* Cr2HF [P-4m2, No. 115], at p = 1.5 GPa: PBEsol (remark: not the ground state) volume 10.0 Å³ per atom
* SiSn [R3m, No. 160]: PET-OMat-S (machine-learned potential) volume 27.8 Å³ per atom